r2SCAN meta-GGA predicts that interstitial C impurity at an asymmetric Σ27 grain boundary in fcc Rh, (1 -4 1)/(-11 -4 5), misorientation 35.4° (129 sites prescreened with a machine-learned potential, this one at rank 2 from the most stable, 1.09 solute atoms per square nanometre) has a min. C-Rh interatomic distance, d<sub>min</sub> of 1.97 Å, a q<sub>Bader</sub>(C solute) of -0.54 e and an atomic volume of the C solute (Voronoi) of 9.6 Å^3.